Calculated properties

With r2SCAN+D3(BJ), we obtain for the point defect V_At^{0} (site 3 of 4) in CdAt3 [C2, no. 5] (32-atom cell) a total magnetization of the cell of 1 μB and a maximum local spin moment of 0.152 μB.
With r2SCAN, we obtain for a neutral O vacancy (3-fold site) in LiCoPO4 [C2/c] (42-atom cell) a total magnetization of the cell of 18 μB and a maximum local spin moment of 2.654 μB.
Calculations on Sb substituting for Se (site 1 of 2) in Li2BaSiSSe3 [Cm] (1 in 12) with AM05 yield a total magnetization of the cell of 0.998 μB and a maximum local spin moment of 0.257 μB.
With PBEsol, we obtain for the point defect Al_Se^{0} in copper aluminium diselenide (CuAlSe2) [P4_2/m, no. 84] (32-atom cell) a total magnetization of the cell of 1 μB and a maximum local spin moment of 0.082 μB.
With r2SCAN+D3(BJ), we obtain for the point defect In_Ge in CaIrO3-type magnesium metagermanate (25% In) a total magnetization of the cell of 1 μB and a maximum local spin moment of 0.216 μB.
With LAK, we obtain for the point defect Ni_Ge in α-quartz germanium oxide (16.7% Ni) a total magnetization of the cell of 4 μB and a maximum local spin moment of 2.113 μB.
Calculations on the point defect Co_Ni (3-fold site) in IrNi2AgO6 [R3, no. 146] (25% Co) with HSE06 (remark: doubtful) yield a total magnetization of the cell of 5 μB and a maximum local spin moment of 2.515 μB.
Calculations on the point defect Zn_In in indium niobate (InNbO4) [Pnc2, no. 30] (1 in 4) with TM yield a total magnetization of the cell of 1 μB and a maximum local spin moment of 0.138 μB.
With r2SCAN, we obtain for the point defect V_Cd^{0} (site 3 of 3) in Cd5ZnS6 [R3, no. 146] (24-atom cell) (remark: doubtful: the moment doesn't fit the electron count, so bands are partly filled on this k-mesh) a total magnetization of the cell of 1.734 μB and a maximum local spin moment of 0.272 μB.
Calculations on the point defect Bi_Se (next to 3 Mo) in NbMoS3Se [Cm, no. 8] (1 in 6) with LDA (remark: doubtful) yield a total magnetization of the cell of 0.001 μB.
With optB88-vdW, we obtain for the point defect Au_Pd (6-fold site) in MgPd3O6 [Cmmm, no. 65] (1 in 12) (remark: doubtful: the moment doesn't fit the electron count, so bands are partly filled on this k-mesh) a total magnetization of the cell of 0.870 μB and a maximum local spin moment of 0.226 μB.
With MS1, we obtain for Fe substituting for Mg in MgCu2SiSe4 [Pmn21] (1 in 8) a total magnetization of the cell of 4 μB and a maximum local spin moment of 3.386 μB.
With r2SCAN+D3(BJ), we obtain for the point defect H_i^{0} in titanium orthosilicate (TiSiO4) [F-43m, no. 216] (24-atom cell) a total magnetization of the cell of 1 μB and a maximum local spin moment of 0.921 μB.
With HLE17, we obtain for the point defect Pd_Mg in pyrite-type magnesium peroxide (1 in 16) a total magnetization of the cell of 1.99 μB and a maximum local spin moment of 1.238 μB.
Calculations on the point defect Ni_Ge in phenacite-type germanium(IV) nitride (8.33% Ni) with MS-B86bl yield a total magnetization of the cell of 4 μB and a maximum local spin moment of 1.837 μB.
Calculations on Sb substituting for S (next to 6 Sr) in Sr4PbS5 [I4/mmm] (1 in 25) with r2SCAN+rVV10 yield a total magnetization of the cell of 1 μB and a maximum local spin moment of 0.505 μB.
Calculations on a neutral P vacancy in CsKCd2P2 [P-3m1] (24-atom cell) with vdW-DF-cx (remark: doubtful) yield a total magnetization of the cell of 0.000 μB and a maximum local spin moment of 0.000 μB.
With r2SCAN+D3(BJ)-ATM, we obtain for Mg substituting for Li in Cs2LiPO4 [Cmc21] (1 in 4) a total magnetization of the cell of 1 μB and a maximum local spin moment of 0.043 μB.
With sX-LDA, we obtain for the point defect V_O^{0} (site 5 of 5) in AgSe2O5 [P-1, no. 2] (32-atom cell) a total magnetization of the cell of 0.000 μB and a maximum local spin moment of 0.364 μB.
Calculations on the point defect Re_Pd in Cu3Au-type Pd3Sn (1 in 24) with CAM-B3LYP (remark: doubtful: the run may have ended in a false, metastable or unconverged electronic or spin state) yield a total magnetization of the cell of 0.250 μB and a maximum local spin moment of 0.086 μB.
With HSE06, we obtain for a neutral Mg vacancy in MgIn2VO6 [R3] (40-atom cell) a total magnetization of the cell of 2 μB and a maximum local spin moment of 0.728 μB.
With MGGAC, we obtain for the point defect V_Cd^{0} (next to 1 S and 3 Te) in Mg3Cd3S4Te2 [P3m1, no. 156] (48-atom cell) (remark: doubtful) a total magnetization of the cell of 0.238 μB and a maximum local spin moment of 0.033 μB.
Calculations on the point defect V_Al^{0} (site 5 of 6) in ScGaAl6N8 [Pm, no. 6] (32-atom cell) with PBEsol (remark: doubtful: the moment doesn't fit the electron count, so bands are partly filled on this k-mesh) yield a total magnetization of the cell of 2.75 μB and a maximum local spin moment of 0.537 μB.
Calculations on a neutral Bi-on-Tl antisite (site 1 of 2) in ScTl2BiSe4 [P2/m] (32-atom cell) with r2SCAN yield a total magnetization of the cell of 0.000 μB and a maximum local spin moment of 0.000 μB.